Simulation summary

Compound & Space group & System & Method & Remark & Result \\
\hline
an isolated pair of neutral F and Au atoms & - & lowest electronic state found & scalar-relativistic r2SCAN & - & E(HOMO) at a distance of 0.25 Å -4.80 eV; E(HOMO) at a distance of 0.3 Å -7.32 eV; E(HOMO) at a distance of 0.35 Å -7.40 eV; E(HOMO) at a distance of 0.4 Å -7.24 eV; E(HOMO) at a distance of 0.45 Å -7.03 eV; E(HOMO) at a distance of 0.5 Å -6.55 eV \\
interstitial H in a-InGaZnO$_4$ at a reduced density of 5.24 g/cm³ & - & S3 (168-atom structural model) & HSE06 & a learned potential made the glass; the activation energy is too high, to judge by measurements & percolation threshold energy for long-range hopping above the most stable site, charge state +1 1.25 eV \\
sinoite (Si$_2$N$_2$O) & - & vacancy-C pair (VN–CN), charge -1, spin 1/2, about C1 symmetry, nucleus: N with 3 Si at 1.69 to 1.74 Å, 1.72 Å from the atom with the most spin & PBEsol on HSE06 geometries & - & a$_{iso}$(¹⁴N) 15.6 MHz; nitrogen-14 anisotropic hyperfine parameter (A∥ − a)/2 1.65 MHz; e²Qq/h (¹⁴N) -1.78 MHz; site spin magnetisation (Voronoi-cell integration) 0.034 electrons \\
adsorbed layer of Cl atoms on Rh(211) & - & surface cell area 1.07 nm² & rev-vdW-DF2 & - & integral formation energy per adsorbate at 0.9 nm⁻², referred to gaseous Cl$_2$ -2.46 eV; integral formation energy per adsorbate at 3.7 nm⁻², referred to gaseous Cl$_2$ -2.32 eV; integral formation energy per adsorbate at 5.6 nm⁻², referred to gaseous Cl$_2$ -2.19 eV; integral formation energy per adsorbate at 7.5 nm⁻², referred to gaseous Cl$_2$ -2.04 eV; integral formation energy per adsorbate at 9.4 nm⁻², referred to gaseous Cl$_2$ -1.81 eV \\
gaseous WF2 & - & name: tungsten difluoride & B2GP-PLYP-D3(BJ)//ωB97X-D3(BJ) & the singlet is spin-contaminated, so the true gap is probably about twice this; a ground state's spin is unsure & triplet-to-singlet electronic energy change 0.28 eV \\
monoclinic HfO2 & P21/c & Si on Hf's site next to Si on Hf's site, charge -2, C1 symmetry, local vibrational mode: the highest of 2, mainly a stretch of O-Si & r2SCAN & its lab check passed, but had no case like this & harmonic vibrational frequency 910 1/cm; harmonic frequency with ³⁰Si replacing ²⁸Si at both Si sites of the defect 905 1/cm; harmonic wavenumber after ¹⁶O → ¹⁸O isotopic substitution of one oxygen atom 1.66 Å from the defect's silicon 876 1/cm \\
hydrogenated amorphous silicon carbide (SiC:H) with 42% H (modelled as Si40C44H60) & - & reaction Si-H + NH3 → Si-NH2 + H2 of one molecule with one Si-H bond, at one 1.48 Å bond picked as typical, with the attacked Si bonded to 1 H, 1 C and 2 Si, and the leaving H to 1 Si & rev-vdW-DF2 on r2SCAN+rVV10 geometries & not checked against measurements; the glass is a bond-switching model & pre-reaction complex (PRC) formation energy from the free gas molecule and the empty glass host -0.13 eV \\
amorphous 1:1:2 indium-gallium-zinc oxide & - & O atom (neighbours Ga at 1.87 Å (which has 4 O), In at 2.09 Å (6 O), Zn at 2.12 Å (4 O), In at 2.29 Å (6 O); 3.66 Å from the defect) at interstitial H (charge -1; as H on metal; nearest metals Ga at 1.6 Å, Zn at 2.1 Å, Ga at 2.6 Å, Zn at 2.7 Å and Ga at 3.1 Å) & HSE06 ΔSCF on r2SCAN geometries & not checked against measurements; a learned potential made the glass; usually not the lowest form at this charge; without the cell's charged background, about 0.2 eV higher per unit of positive charge & ΔE$_B$(O 1s) with respect to the pristine-film O average -0.04 eV \\